DFT results

At the SevenNet-l3i5 (machine-learned potential) level, Fe2PBr (No. 160) shows a bulk elastic modulus of 62 GPa.
At the MACE-MPA-0 (machine-learned potential) level, Mg2HgIn2Bi (Pm) shows a bulk elastic modulus of 34 GPa.
According to PET-OMat-S (machine-learned potential), Be4MnZn (No. 216) has a bulk elastic modulus of 133 GPa.
At the MACE-MPA-0 (machine-learned potential) level, Ni2CuSn (Fm-3m) shows a bulk elastic modulus of 153 GPa.
At the DFT (LDA) level, trigonal Te shows a bulk elastic modulus of 42 GPa. When it is measured, the bulk modulus is 22 GPa (trigonal).
At the MACE-MPA-0 (machine-learned potential) level, BaSrIn2As2 (No. 6) shows a bulk elastic modulus of 35 GPa.
At the MACE-MPA-0 (machine-learned potential) level, In2GaAs2Sb (No. 164) shows a bulk elastic modulus of 57 GPa.
At the PET-MAD-S 1.6 (machine-learned potential) level, TiWCN (No. 25) shows a bulk elastic modulus of 281 GPa.
At the DFT-PBEsol level, CuAu-I ordered InGaAs2 (No. 115) shows a bulk elastic modulus of 61 GPa.
At the DFT (LDA) level, zinc-blende SnC shows a bulk elastic modulus of 145 GPa.
According to SevenNet-l3i5 (machine-learned potential), K2TaBiO6 (No. 38) has a bulk elastic modulus of 88 GPa.
According to vdW-DF-cx, zinc-blende SiC has a bulk elastic modulus of 218 GPa. Measurements on it find a bulk modulus of 224 GPa (β (cubic)).
According to RPBE, NaCl-type ScBi has a bulk elastic modulus of 53 GPa.
According to PET-OMat-S (machine-learned potential), ScNbSn4 (No. 97) has a bulk elastic modulus of 61 GPa.
At the DFT-PBE level, Sr2ZrSnO6 (No. 123) shows a bulk elastic modulus of 149 GPa.
At the r²SCAN+D3(BJ) level, PCl3 (No. 173) shows a bulk elastic modulus of 7 GPa.
According to SevenNet-l3i5 (machine-learned potential), PtSi5C5Sn (No. 156) has a bulk elastic modulus of 180 GPa.
At the PET-OMAD-S (machine-learned potential) level, InGaNSb (Pm) shows a bulk elastic modulus of 40 GPa.
According to DFT-PBE, pyrite-type MgTe2 has a bulk elastic modulus of 38 GPa.
According to MACE-MPA-0 (machine-learned potential), Pb2CGe (No. 115) has a bulk elastic modulus of 55 GPa.
According to PET-OMat-S (machine-learned potential), Ga3Al2InN6 (No. 157) has a bulk elastic modulus of 166 GPa.
At the GFN1-xTB (tight binding) level, Ge3C (No. 156) shows a bulk elastic modulus of 94 GPa.
At the PET-MAD-S 1.6 (machine-learned potential) level, CaCd2PSb (No. 156) shows a bulk elastic modulus of 50 GPa.
According to SevenNet-0 (machine-learned potential), MoRhIr2 (No. 156) has a bulk elastic modulus of 289 GPa.